Simulation summary

AlAsO4 (space group I-4); AFQMC on cohesion (against r2SCAN); cohesive energy correction ΔE$_{coh}$ from AFQMC 0.05 eV/atom